Calculated properties

Ag₃Ge (silver germanide) (space group I4/mmm, No. 139) / r2SCAN meta-GGA / theoretical band gap 0.00 eV
niobium subcarbide (space group Pnma, No. 62) / r2SCAN meta-GGA / cell volume per atom 14.1 Å3/atom
HgCd2S3 (space group Cmc21), temperature: 300, bands: hse06, carriers: holes, doping: 19 / derived from AMSET without the carriers' screening of phonons (r2SCAN's bands fitted to HSE06's, with spin-orbit coupling), and from the phonons' Boltzmann equation (r2SCAN+rVV10) / figure of merit zT at 300 K and optimal hole doping, with κl from first principles 0.1124
Y₂CuGe₄ (yttrium copper germanide) (space group Amm2, No. 38) / r2SCAN+rVV10 / ρ0λ 22.2 10⁻¹⁶ Ω m² / (ρλ)_min (best transport axis) 16.7 10⁻¹⁶ Ω m² / resistivity × electron MFP, worst axis 50.5 10⁻¹⁶ Ω m² / transport spin polarisation Pt (negative for minority spin) 0.00 %
SrZnOTe (space group P6₃mc, No. 186), start: r²SCAN / GW (G0W0@r2SCAN) / theoretical band gap 3.39 eV
Sr₂Zr₇O₁₆ (strontium zirconium oxide) (space group R-3, No. 148) / r2SCAN+rVV10 / magnetic moment 0.00 μB/atom
SrCe(PO4)2 (space group C2/m) / the Bethe-Salpeter equation (on r2SCAN's bands) / Bethe-Salpeter binding energy Eb of the first singlet exciton 1.204 eV / exciton singlet–triplet splitting 49.4 meV / offset above S1 of the lowest singlet exciton that is not optically dark 210 meV
CsEr₂Cu₃Se₅ (cesium erbium copper selenide) (space group Cmcm, No. 63) / HSEsol / ρ_calc 7.00 g/cc / E_compound − E_competing phases -23 meV/atom
NiAsO3 (space group P-31m), temperature: 300 / r2SCAN+U (remark: without scattering by spins) / largest eigenvalue of κ_lat (r2SCAN+U, phonon BTE, T = 300 K) 21.23 W m-1 K-1 / average lattice thermal conductivity of the isotopically pure crystal at 300 K (BTE, r2SCAN+U) 19.23 W m-1 K-1 / a-axis lattice thermal conductivity κ_lat at 300 K (r2SCAN+U, phonon BTE) 21.23 W m-1 K-1 / b-axis κL at 300 K from the phonon BTE with r2SCAN+U 21.23 W m-1 K-1 / phonon thermal conductivity in the c direction at 300 K from the BTE with r2SCAN+U force constants 14.72 W m-1 K-1
MgTi₂N₃ (magnesium titanium nitride) (space group P-3m1, No. 164) / r2SCAN meta-GGA / ω_log (r2SCAN) 29.5 meV / intrinsic London penetration depth calculated with r²SCAN 66 nm / clean-limit coherence length (r2SCAN) 30 nm / relative spread of the superconducting gap Δk across the Fermi surface in r2SCAN 21 % / λep⟨(ħω)²⟩ with the r²SCAN functional 1137 meV²
ordered TiGe₀.₅Si₀.₅(011) (space group P2₁/m, No. 11) / r2SCAN meta-GGA / γ_surf 1.60 J m⁻²
NbRh2 (space group Cmmm) / r2SCAN meta-GGA / electrical resistivity due to phonon scattering at 300 K in the direction of highest conductivity, calculated with r²SCAN 15.18 μΩ-cm